CaY5Ru4 in P4/mmm by PBEsol => lowest zone-centre optic mode frequency (negative when imaginary) 31.78 1/cm